DFT results

When the (110) Pt4PdAu surface (space group P4/mmm) (7.9-Å-thick slab) is calculated with vdW-DF2, the DOS near EF (about ±0.2 eV) is 1.628 states/eV per atom.
When the (100) PdAuAg4 surface (space group C2/m) (4.3-Å-thick slab) is calculated with HSE06, the DOS near EF (about ±0.2 eV) is 0.264 states/eV per atom.
When the (110) V8Co surface (space group I4/mmm) (6.2-Å-thick slab) is calculated with r2SCAN+rVV10, the DOS near EF (about ±0.2 eV) is 1.316 states/eV per atom.
When TaPt8 (space group I4/mmm) is calculated with LDA, the DOS near EF (about ±0.2 eV) is 0.876 states/eV per atom.
We ran r2SCAN+D3(BJ) on Ir4CuAl5 (space group P4/mmm) and found that its DOS near EF (about ±0.2 eV) is 0.180 states/eV per atom.
When the (311) A15 W surface (5.1-Å-thick slab) is calculated with HSE06, the DOS near EF (about ±0.2 eV) is 0.679 states/eV per atom.
We ran HSE06 on the (11-20) YNiCuZn surface (space group R3m) (8.3-Å-thick slab) and found that its DOS near EF (about ±0.2 eV) is 0.427 states/eV per atom.
We ran HISS on a slab model of the (100) surface of CaIrP (film thickness ~8 Å, plane indexed on the ordered lattice) and found that its DOS near EF (about ±0.2 eV) is 0.368 states/eV per atom.
When V5Al2 (space group C2/m) is calculated with LDA, the DOS near EF (about ±0.2 eV) is 1.224 states/eV per atom.
We ran vdW-DF-C09 on a slab model of the (100) surface of TaRuRhGe (approx. thickness 8 Å, Pt instead of the outermost Rh) and found that its DOS near EF (about ±0.2 eV) is 0.586 states/eV per atom.
We ran r²SCAN on the (100) LaAuAgGe2 surface (space group I-4m2) (8.7-Å-thick slab) and found that its DOS near EF (about ±0.2 eV) is 0.469 states/eV per atom.
We ran r²SCAN on the (010) Nb2CoSi2 surface (space group C2/m) (7.3-Å-thick slab) and found that its DOS near EF (about ±0.2 eV) is 0.801 states/eV per atom.
We ran WC on the (100) surface of TaZn8 (space group I4/mmm) (8.2 Å film) and found that its DOS near EF (about ±0.2 eV) is 0.451 states/eV per atom.
When the (010) YRh2Bi2 surface (space group Pmmn) (7.1-Å-thick slab) is calculated with HSE06, the DOS near EF (about ±0.2 eV) is 0.512 states/eV per atom.
When Ti4MoBi (space group C2/m) is calculated with MS-B86bl, the DOS near EF (about ±0.2 eV) is 0.640 states/eV per atom.
When the (11-20) MgCo4Ga3 surface (space group R-3m) (10.1-Å-thick slab) is calculated with LDA, the DOS near EF (about ±0.2 eV) is 0.916 states/eV per atom.